WC run on WTe2, two-dimensional structure, uniaxial strain of +1.5% parallel to the shortest primitive vector finished: electron effective mass = 0.30 electron masses
PBEsol+D3(BJ) run on InAlSb2 in P3m1, +2% uniaxial strain parallel to [11-20] (remark: doubtful: the gap is so narrow that the bands may be inverted) finished: electron effective mass = 0.03 electron masses
rSCAN run on B2NP in P-6m2, under 3 GPa finished: electron effective mass = 0.12 electron masses
PBE run on GaAlSb2 in Cm finished: electron effective mass = 0.09 electron masses
LAK run on KLiTa2O6 in R3m finished: electron effective mass = 1.38 electron masses
r2SCAN run on CdMnSeTe in R3m, ferromagnetic order finished: electron effective mass = 0.10 electron masses
PBE run on LaSi2TaO8 in I-4m2 (remark: doubtful) finished: electron effective mass = 2.30 electron masses
LDA run on Y2InGaO6 in R3 finished: electron effective mass = 0.35 electron masses
PBEsol run on Ag2O3 in Fdd2, -1.5% [001] uniaxial strain, lateral dimensions fixed finished: electron effective mass = 0.90 electron masses
PBEsol run on Al3PAs2 in P3m1 finished: electron effective mass = 0.31 electron masses
PBE+D3(BJ) run on Sr2PbSnF8 in P4mm, using the Ba2PbSnF8 cell parameters finished: electron effective mass = 0.74 electron masses
LDA run on WMo3Te8 in Imm2, +2.4% [010] uniaxial strain, lateral dimensions fixed (remark: doubtful) finished: electron effective mass = 0.51 electron masses
LDA run on Al2SeS in P-6m2 finished: electron effective mass = 0.48 electron masses
PBEsol run on ScCu2GaO4 in P312, -1.5% equibiaxial strain in (0001) finished: electron effective mass = 0.59 electron masses
PBEsol run on zincblende SnC finished: electron effective mass = 0.08 electron masses
r2SCAN run on Mg2SSe in P4/mmm, +1.5% [110] uniaxial strain, lateral dimensions fixed finished: electron effective mass = 0.32 electron masses